Simulation summary

With DFT (LDA), we obtain for triclinic AsIn$_4$O$_{10}$P [P1] (remark: doubtful) a directionally averaged hole effective mass (harmonic mean) of 2.212 mₑ.

With r2SCAN+rVV10, we obtain for the (100) surface of CsInSe3 [P21/c] (8.0 Å film) an electron affinity of 2.7 eV.

With EAM (force field), we obtain for the (10$\bar{1}$0) surface of Ru (7.0 Å film) a γ$_{surf}$ of 2.9 J/m2.

With DFT-PBEsol, we obtain for orthorhombic CN$_2$Nb$_2$Ta [Amm2] a density of states within about 0.4 eV of the Fermi energy of 0.428 states/eV per atom.

With DFT-PBEsol, we obtain for the (010) surface of orthorhombic gallium aluminum antimonide Ga$_2$AlSb$_3$ [Imm2] (13.0 Å film) an electron affinity of 4.1 eV.

With DFT-HSE06, we obtain for the (11-20) surface of GaAl2Sb3 [P3m1] (8.7 Å film) an electron affinity of 4.0 eV.

With LDA (VWN), we obtain for the (110) surface of B2 RuSc (6.7 Å film) a density of states within about 0.2 eV of the Fermi energy of 1.169 states/eV per atom.

With DFT-PBE, we obtain for the (11$\bar{2}$0) surface of trigonal Pb$_2$S$_2$SnTe [P3m1] (8.7 Å film) a γ$_{surf}$ of 0.2 J/m2.

With DFT-r2SCAN, we obtain for As-site Sn in tetragonal ordered Ru$_2$As$_{0.5}$P$_{0.5}$ [P4mm] (1 in 4) a lattice parameter a of 3.817 Å, a unit-cell parameter c of 5.950 Å, a mean dopant–neighbour distance over the 9 closest atoms of 2.707 Å and a volumetric strain based on volume per atom of 1.851 %.

With PET-OMat-S (machine-learned potential), we obtain for a neutral Y vacancy defect in monoclinic yttrium scandium aluminum nitride YScAl$_2$N$_4$ [P2/m] (32-atom cell, from the pure elements) an energy of formation of 7.3 eV.

With DFT-PBE, we obtain for the (110) surface of zinc-blende SiGe [F-43m] (15.8 Å film, hydrogen-capped) an electron affinity of 3.6 eV.

Calculations on a 2D form of orthorhombic ordered MoSe$_{0.5}$Te$_{1.5}$ [Pmn2$_1$] (1 layer) with DFT-HSE06 yield a computed bandgap of 1.6 eV.

Calculations on the (10$\bar{1}$0) surface of CoO$_2$Pd delafossite (6.6 Å film) with DFT-PBEsol (remark: doubtful: it includes the strain energy of another functional's geometry) yield a γ$_{surf}$ of 2.0 J/m2.

Calculations on CaH4CdO4 [P2/m] with revPBE+D3(BJ) (remark: doubtful) yield a directionally averaged hole effective mass (harmonic mean) of 1.254 mₑ.

With MACE-MPA-0 (machine-learned potential), we obtain for tetragonal Mn$_2$CoNi intermetallic [P4/mmm] a bulk modulus of 161 GPa.

With DFT-PBE, we obtain for InAlAsP [P3m1] a computed width of the largest electronic gap close to E$_F$ of 1.045 eV and a computed E$_{LUMO}$ − E$_{HOMO}$ of 1.045 eV.